{"formula": "F solute at the Σ5(210)[001] STGB in fcc Cu", "case": "A = 0.86 nm² per solute", "xc": "DFT-r2SCAN", "remark": "not checked against measurements", "E_seg^FS (substitutional site in bulk Cu → as-cleaved surface site, negative = bound) [eV]": -2.53}